First-principles data

crystal & space group & system & method & remark & result \\
\hline
wurtzite Ga0.75Sc0.25N with Y on 16.7% of the cation sites & - & stress-free, one quasi-random Ga28Sc12Y8N48 cell & r2SCAN+rVV10 & - & ECN of Ga 3.9; mean Ga bond length 1.969 Å; ECN of Y 4.1; mean Y bond length 2.225 Å; ECN of Sc 4.0; mean Sc bond length 2.096 Å \\
Ta3AlC2 & P63/mmc & averaged over orientations, single crystal with fully diffuse surfaces & RPBE + a Boltzmann size-effect model & not checked against measurements; its bulk resistivity comes from a calculation that missed its lab check & thin-film resistivity at 295 K and 5 nm thickness 93.4 μΩ·cm; thin-film resistivity at 295 K and 10 nm thickness 63.8 μΩ·cm; thin-film resistivity at 295 K and 20 nm thickness 47.0 μΩ·cm; thin-film resistivity at 295 K and 50 nm thickness 35.8 μΩ·cm \\
undercoordinated Si atom with one dangling bond and one bond each to Ge, O and Si in the vicinity of the interface of SiO2 with strained Si0.5Ge0.5(001) lattice-matched to Si & - & 0.7 Å into the Si0.5Ge0.5 from interface 2, total charge +1, reaction: among the atoms of Si-H + H in a bond of the channel, a step that breaks Si-H and Si-H and forms Si-Si and H-H & hybrid DFT (HSE06) & one path at one site in one model; the H2 is bound to the site; this method missed its lab check & initial state energy (EIS) with respect to the isolated neutral DB, gaseous H2 and a hole at the Si0.5Ge0.5 valence band edge 0.05 eV; FS energy vs. bare neutral DB, H2(g) and a hole at the Si0.5Ge0.5 VB edge 0.44 eV \\
amorphous multicomponent oxide with In, Ga and Zn cations in a mole ratio of 1:2:1 & - & O atom (bonded to 3 Ga; 2.94 Å from the defect) at an O vacancy holding one H (charge -1; as H on metal; the missing O was bonded to 3 Ga; nearest metals Ga at 1.4 Å, Zn at 2.0 Å, Ga at 2.3 Å, Zn at 3.0 Å and Ga at 3.2 Å) & DFT (r2SCAN) & such values missed their lab check; a learned potential made the glass; metals trap two of the electrons, and in HSE06 such forms are almost never as stable as charge +1 & nuclear quadrupole coupling constant C_Q of ¹⁷O 5.49 MHz; quadrupole asymmetry parameter η 0.55 \\
Gd-doped polar orthorhombic ZrO2 (Pca2₁) with Gd on 6.25% of cation sites and charge-compensating vacancies on 1.56% of O sites & - & (111) layer strained biaxially by -1%, random alloy modelled by a single Zr30Gd2O63 SQS, no domain walls, long axis as 1 and polarization direction as 3, fluorite taken as the nonpolar reference & r2SCAN+rVV10 & not checked against measurements; functionals disagree widely & clamped-film piezoelectric coefficient d33,f along the film normal -2.07 pm/V \\
O-deficient, Ca-doped monoclinic ZrO2 (P21/c), 3.12% of cation sites holding Ca and 1.56% of O sites empty for charge neutrality & - & in-plane lattice fixed to the polar phase's (111) plane at +2% biaxial strain, most stable orientation of this phase, one Zr31CaO63 special quasirandom structure & DFT-LDA & not checked against measurements & energy relative to the polar orthorhombic Pca2_1 film -9.4 meV per formula unit \\
bare Ru(0001) surface relative to amorphous HfO2 with 6.7 OH nm⁻² & - & initial uptake of (cyclopentadienyl)tris(dimethylamido)hafnium after the inhibitor acetylacetone (enol) (100 Pa; a layer with a one-molecule gap in each cell wherever it stays), p_precursor = 10 Pa & transition-state theory on rev-vdW-DF2//r2SCAN+rVV10 (no better than guessing on published processes) & this method missed its lab check on sticking probabilities; first steps on ideal surfaces, not a film's selectivity; one patch of a glass that a learned potential made; this approach missed its lab check on selectivity; uptake on HfO2 is rough & log10 of the uptake rate ratio of Ru(0001) to HfO2 at 150 °C 17.4; log10 of the uptake rate ratio of Ru(0001) to HfO2 at 250 °C 13.6 \\
SiCl2F2 adsorbed on Si-terminated IrSi(011) (axes b < a < c) & - & - & optB88-vdW//rev-vdW-DF2 & the same calculation in rev-vdW-DF2 missed its lab check on binding energies & Gibbs free energy change on adsorption (harmonic) at 200 °C and 10 Pa 0.73 eV; Gibbs free energy change on adsorption (harmonic) at 300 °C and 10 Pa 0.96 eV; Gibbs free energy change on adsorption (harmonic) at 400 °C and 10 Pa 1.20 eV \\
free pair of neutral indium atoms & - & energetically most favorable electronic state identified & scalar-relativistic r2SCAN & - & E_HOMO at R = 2.4 Å -4.29 eV; E_HOMO at R = 2.6 Å -4.11 eV \\
InP (F-43m) with a substitutional oxygen concentration of 1.2×10²¹ cm⁻³ (6.25% of the phosphorus sublattice) & - & without spin-orbit coupling, r2SCAN+rVV10 cell size and shape kept as before doping, periodically spaced neutral dopants & HSE06 on r2SCAN geometries & not checked against measurements & computed undoped host band gap 1.393 eV \\
hcp Ru (11-21)[1-100] symmetric tilt grain boundary containing H & - & one impurity atom per 0.84 nm² & DFT (PBEsol) & the same calculation in r2SCAN missed its lab check & ΔE_seg for the lowest-energy segregation site, bulk Ru interstitial reference (negative = attractive) 0.01 eV \\
Hf3Sb & No. 82 & crystal structure from r2SCAN & r2SCAN + Boltzmann transport with a constant relaxation time & this method missed its lab check on Hall coefficients for a constant mean free path; so anisotropic that a polycrystal's value can lie far from the mean & ordinary Hall coefficient R0 at 295 K in a weak field parallel to a (negative for electron-like carriers) -17.9 ×10⁻¹⁰ m³/C; ordinary weak-field Hall coefficient at 295 K with the field along the c axis (negative for electron-like carriers) -5.94 ×10⁻¹⁰ m³/C; direction-averaged ordinary low-field Hall coefficient RH at 295 K (negative for electrons) -13.9 ×10⁻¹⁰ m³/C \\
surface reaction Ti(CH3CH(CH2)CH3)Cl3(ads) → TiCl3(ads) + CH3CH(CH2)CH3(ads) on Al-terminated γ-TiAl(110) & - & - & rev-vdW-DF2 & this method puts whole depositions too far uphill & reaction energy relative to isolated adsorbed species, without coadsorbate interactions 0.35 eV \\
reaction of the F⁻ anion with Si(OH)3–OSi(OSiH3)3 (model compound for SiO2) that cleaves the Si–O linkage in water & - & 3 additional explicit water molecules, 1 M etchant, associative mechanism & PBE0-D3(BJ)/SMD//B3LYP-D4 & this method missed its lab check & largest free energy barrier at 25 °C measured from the reactants or any preceding minimum 45.9 kJ mol⁻¹; base-10 logarithm of the per-bond Eyring rate in s⁻¹ at 25 °C and an etchant concentration of 1 mol L⁻¹ 4.7 \\
amorphous In-Ga-Zn oxide (In:Ga:Zn = 4:2:3) & - & In atom (bonded to 5 O; to 6 O without the defect; 2.52 Å from the defect) at an O vacancy (charge +2; the missing O was bonded to 2 In, 1 Ga and 1 Zn; nearest metals Ga at 2.1 Å, In at 2.4 Å, In at 2.5 Å, Zn at 2.7 Å and In at 3.0 Å) & LAK on r2SCAN geometries & such values missed their lab check, which had only other elements; a learned potential made the glass & nuclear quadrupole interaction constant C_Q(¹¹⁵In) -131 MHz \\
Chevrel phase CdMo6S8 & - & crystal structure from r2SCAN & LAK & - & ρ₀λ product along a (constant mean free path approximation) 33.3 ×10⁻¹⁶ Ω m²; resistivity–mean free path product for transport along c, constant-λ approximation 27.9 ×10⁻¹⁶ Ω m²; resistivity times electron mean free path (same λ for all states, from the directional mean of the conductivity) 31.3 ×10⁻¹⁶ Ω m² \\
fluorite AuAl2(110) roughened by a half-monolayer strip of its own atoms between two straight steps & - & distance between step edges ≈ 12.0 Å, surface repeat unit of 102 Å² & DFT (r2SCAN) & not checked against measurements; the bare face reconstructs in this cell & fraction of reflected electrons with conserved in-plane wavevector 0.42; R_inter (fraction of electrons reflected into another band) 0.34 \\
gas-phase ion-pair formation e⁻ + nPrSH → nPr⁺ (rearranged) + SH⁻ + e⁻ & - & parent molecule: 1-propanethiol & PBE0-D3(BJ)//ωB97X-D3(BJ) & not checked against measurements & 0 K thermochemical threshold energy 8.09 eV \\
one Pd atom on free-standing monolayer h-BN with a six-atom hole (one ring) whose 6 rim atoms each carry one H & - & - & RPBE on r2SCAN+rVV10 geometries & not checked against measurements; leaving the opening costs more & cross-layer diffusion barrier starting at the landing site 0.03 eV \\
MoO2Cl2 adsorbed on bare InP(110) & - & coverage 0.68 per nm², intact & r2SCAN+rVV10 & - & deformation energy of the substrate 0.54 eV; deformation energy of the adsorbate 1.53 eV; interaction energy of the strained adsorbate and surface in the distortion/interaction analysis -3.67 eV; nonlocal dispersion contribution to the adsorption energy -0.38 eV; adsorption ΔZPE 0.01 eV; highest normal-mode wavenumber of the adsorbate in the harmonic approximation 912 cm-1 \\
6-fold site of α-AlF3(01-12) & - & ligand transfer F* + Hacac → acac* + HF, which hands acac to a top Al atom (originally bonded to 6 F), surface area of 1.92 nm² per cell & transition-state theory on HSE06-D3(BJ)//r2SCAN+rVV10 & r2SCAN+rVV10 missed its lab check on barriers; a lower path may exist; the barrier may be largely the molecule's release from another site & log10 of the rate coefficient in s⁻¹ for crossing the activation barrier from the adsorbed state, 150 °C -12.5; log10 of the rate coefficient in s⁻¹ for crossing the activation barrier from the adsorbed state, 250 °C -7.7; log10 of the rate coefficient in s⁻¹ for crossing the activation barrier from the adsorbed state, 350 °C -4.4 \\
SiOCN glass (H atomic fraction 11%, model stoichiometry Si40O40N18C10H14) & - & one He atom, site of lowest insertion energy in one supercell, nearest atom of the unperturbed glass 3.01 Å from its center, tightest contact He–H 3.01 Å, thermal motion neglected & r2SCAN+rVV10 & the glass is a bond-switching model & Bader charge on He -0.01 e; displacement of the most displaced atom of the amorphous host 0.01 Å; glass-network distortion energy ΔE_dist 0.00 eV \\
Al(acac)(CH3)2 adsorbate on the (211) facet of rhodium & - & acac: acetylacetonate & optB88-vdW//rev-vdW-DF2 & the same calculation in rev-vdW-DF2 missed its lab check; some starts fell apart, so it may be short-lived & binding energy to the surface (negative if bound) -2.16 eV; energy of formation from Al(s), CH4(g), H2O(g) and H2(g) 2.15 eV \\
the gas-phase dissociation C2F2⁻ → C2F + F⁻ & - & parent molecule: difluoroacetylene & ωB97M-V//ωB97X-D3(BJ) & not checked against measurements & energy of dissociation at 0 K 2.57 eV \\